crystal & symmetry & case & method & remark & result \\
\hline
LaAg2 & Imma & r2SCAN structure, axes a < b < c & LAK & - & product ρλ of resistivity and mean free path (constant mean free path, along a) 13.5 ×10⁻¹⁶ Ω m²; product ρλ of resistivity and mean free path (constant mean free path, along b) 16.9 ×10⁻¹⁶ Ω m²; product ρλ of resistivity and mean free path (constant mean free path, along c) 15.5 ×10⁻¹⁶ Ω m²; product ρλ of resistivity and mean free path (constant mean free path, from the conductivity's mean over directions) 15.2 ×10⁻¹⁶ Ω m² \\
porous organosilicate glass (SiCOH) with a CH3:Si ratio of 2:3 (Si27C18O45H54 model) & - & reaction Si-O + H2 → Si-H + H-O of one molecule with one Si-O bond, single typical site, bond length 1.61 Å, target Si coordination: 4 O, leaving O coordination: 2 Si, bond angle at O: 143°, molecule alongside but not yet reacted & r2SCAN+rVV10 & the glass is a bond-switching model & distance from the attacked Si to the leaving O 1.61 Å; distance from the attacked Si to the molecule's attacking H 3.63 Å; distance from the molecule's attacking H to the transferred H 0.74 Å; distance from the leaving O to the transferred H 2.87 Å \\
gas-phase dissociative electron attachment e⁻ + Ge(allyl)Me3 → GeMe3 + allyl⁻ & - & - & r2SCAN-D4//ωB97X-D3(BJ) & not checked against measurements & thermochemical threshold energy at 0 K 2.13 eV \\
amorphous InGaZnO4 (cooled at 3 K/ps) & - & O atom (bonded to 1 In and 2 Ga; 3.58 Å from the defect) at interstitial H (charge -1; as H on metal; nearest metals Ga at 1.7 Å, Zn at 1.9 Å, Ga at 2.4 Å, Ga at 2.6 Å and Ga at 3.2 Å) & r2SCAN & not checked against measurements; a learned potential made the glass; usually not the lowest form at this charge; without the cell's charged background, about 0.2 eV higher per unit of positive charge; with the core hole its sign may differ & initial-state O 1s binding-energy shift (relative to its element's mean in the defect-free film) 0.21 eV; initial-state O 1s binding-energy shift (relative to the same atom without the defect) -0.16 eV \\
OH adsorbed on amorphous SiO2 with 4.1 OH per nm² & - & undissociated, 0.69 molecules/nm² & rev-vdW-DF2//r2SCAN+rVV10 & the same calculation in r2SCAN+rVV10 missed its lab check; distant slab atoms move, so it may depend on the cell's size; one small patch, and a learned potential made the glass; the surface is metastable, as it has a lower form; a bond of the surface opens & adsorption energy (negative if bound) -1.03 eV \\
a Si dangling bond (backed by two Ge and one Si) with added SH near the interface of HfO2/SiO2 on Si0.75Ge0.25(001) strained to Si & - & 0.6 Å into the Si0.75Ge0.25 from interface 4, the lower (001) face of Si0.75Ge0.25 against SiO2 & HISS & one site in one model; shallow levels aren't counted; a lower structure may be missing & stable charge across the gap of Si0.75Ge0.25 0.00 e \\
gaseous W(CO)4 & - & name: tetracarbonyltungsten & ωB97M-V//ωB97X-D3(BJ) & not checked against measurements; far from the other functionals & adiabatic ionization energy 7.83 eV \\
Al(C2H5)2Br adsorbed on Al-terminated γ-TiAl(110) & - & - & rev-vdW-DF2 & some starts fell apart, so it may be short-lived & shortest bond from adsorbate Al to surface Al 2.66 Å; shortest bond from adsorbate Al to surface Ti 2.77 Å; shortest bond from adsorbate Br to surface Al 2.53 Å; shortest bond from adsorbate C to surface Al 2.13 Å; Al-Br bond length within the adsorbate 2.62 Å; longest Al-C bond length within the adsorbate 2.40 Å \\
isolated neutral Xe–Re atom pair & - & lowest-energy state found, zero impact parameter, as a function of c.m. collision energy & scalar-relativistic CCSD(T) & not checked against measurements & distance of closest approach (at 300 eV) 1.024 Å; distance of closest approach (at 1000 eV) 0.762 Å; distance of closest approach (at 3000 eV) 0.560 Å \\
gaseous dichlorodimethylsilane (SiMe2Cl2) & - & Cl atom (bonded to Si; one of 2 alike), isolated gas-phase molecule & PBEsol ΔSCF on r2SCAN+rVV10 geometries & - & core-level Cl 2p3/2 binding energy (from the vacuum level, calibrated to one measured line) 205.81 eV; core-level Cl 2p3/2 binding-energy shift (relative to Cl bonded to H in gaseous HCl) -1.58 eV \\
added W atom in a-Ta36Si14N50 & - & relaxed from the largest voids, site-averaged & PBEsol on r2SCAN geometries & the same calculation in r2SCAN missed its lab check; a learned potential made the glass; the glass settled further at some sites; a lower path may be missing; single hops understate the barrier to diffusion & barrier of the easiest single hop 1.89 eV; solution energy at the easiest hop's saddle (against bulk W) 2.69 eV \\
the aqueous equilibrium [Mn(OH)2(H2O)4] ⇌ [Mn(OH)3(H2O)2]⁻ + H2O + H⁺ & - & - & r2SCAN-D4/SMD//B3LYP-D4 with 12 explicit outer waters & the same calculation in ωB97M-V/SMD missed its lab check; the method's mean absolute error on like measurements is 2.6 log units & pKa at 25 °C 10.5 \\
elementary step CH3CCH* + * → CH3CC* + H* on RuAl(100) with Al termination & - & - & r2SCAN+rVV10//rev-vdW-DF2 & the same calculation in rev-vdW-DF2 missed its lab check & energy of the transition state relative to the gas-phase reactant -0.76 eV \\
an isolated pair of neutral Rb and Os atoms & - & lowest electronic state found & scalar-relativistic r2SCAN & - & energy of the next electron configuration found above the lowest (2 Å apart) 0.19 eV; energy of the next electron configuration found above the lowest (2.2 Å apart) 0.21 eV; energy of the next electron configuration found above the lowest (2.4 Å apart) 0.23 eV; energy of the next electron configuration found above the lowest (2.6 Å apart) 0.18 eV \\
3C-silicon carbide & F-43m & Ga incorporated on the C sublattice (Ga_C), charge state +2, 3 unpaired electrons, free-carrier scattering neglected, defect concentration 1 × 10²⁰ cm⁻³ & r2SCAN + T-matrix and Boltzmann transport & this method missed its lab check on dopants that give free carriers; leaves out scattering by the defect's spin or reorientation & mean phonon-defect scattering rate from the mass change alone (2 THz) 0.32 ns⁻¹; mean phonon-defect scattering rate from the mass change alone (3 THz) 2.1 ns⁻¹; mean phonon-defect scattering rate from the mass change alone (4 THz) 9.7 ns⁻¹; mean phonon-defect scattering rate from the mass change alone (6 THz) 160 ns⁻¹; mean phonon-defect scattering rate from the mass change alone (8 THz) 120 ns⁻¹; mean phonon-defect scattering rate from the mass change alone (12 THz) 57 ns⁻¹ \\
interstitial H in amorphous In-Ga oxide (In:Ga = 1:1) & - & 180-atom sample no. 7, Fermi level at the conduction band minimum, against ½H2 & HISS & a learned potential made the glass; not checked against measurements; includes a lasting rearrangement of the glass & formation energy at the most stable site (charge -1, as a hydroxyl beside two trapped electrons) -0.26 eV \\